According to r2SCAN meta-GGA, an O vacancy with added NH near the interface of amorphous HfO2 on amorphous In2O3 (0.6 Å into the amorphous In2O3 from interface 1) (remark: one site in one model; a metastable level in HSE06; the glass itself may hold the carrier; the passivant doesn't stay bonded at the defect; includes a wider rearrangement of the stack; the same calculation in HSE06 missed its lab check) has an E(+4/+3) − E$_V$, with E$_V$ of amorphous In$_2$O$_3$ of 0.79 eV and an E(+3/+2) − E$_V$, with E$_V$ of amorphous In$_2$O$_3$ of 0.32 eV.